r2SCAN+rVV10 run on NH2/NH-terminated β-Si3N4(0001) with 6.0 NH2 nm⁻² and 6.0 NH nm⁻², Hf atom (in Cl5H5HfN3Si2; bonded to 3 N, and to 4 N of the surface) of the adsorbed product of the step Hf-N-H* + Si2Cl6 → Hf-N-Si(SiCl3)Cl2* + HCl (earlier: HfCl4 binds at N-H and loses Cl as HCl, then NH3 replaces the grafted group's Cl with NH2, releasing HCl (three times); SiCl3 = trichlorosilyl), surface coverage 0.67 nm⁻² (remark: the product may have lower forms) finished: shortest bond length Hf-N = 2.10 Å, longest bond length Hf-N = 2.30 Å, shortest bond length Hf-N (to the surface) = 2.13 Å, longest bond length Hf-N (to the surface) = 2.55 Å, height above the adsorbate-free surface's top heavy atom = 0.6 Å